Q: What does DFT-r2SCAN give for an O atom (bonded to 4 In at 2.10 to 2.32 Å) in amorphous In-Ga-Zn-O (In:Ga:Zn = 10:1:1) (defect-free, melt-quenched sample 2) (remark: such values missed their lab check; a learned potential made the glass)?
A: The C_Q(¹⁷O) is -1.02 MHz and the electric-field-gradient (EFG) asymmetry η is 0.87.

Q: What does DFT-r2SCAN give for an O atom (bonded to 2 In and 2 Ga; 2.49 Å from the defect) at an O vacancy holding one H (charge +1; as H on metal; the missing O was bonded to 1 In and 2 Ga; nearest metals Ga at 2.1 Å, Ga at 2.4 Å, In at 2.7 Å, Zn at 3.2 Å and Zn at 3.2 Å) in amorphous In-Ga-Zn-O (In:Ga:Zn = 2:1:2) (remark: such values missed their lab check; a learned potential made the glass)?
A: The C_Q(¹⁷O) is 3.99 MHz and the electric-field-gradient (EFG) asymmetry η is 0.77.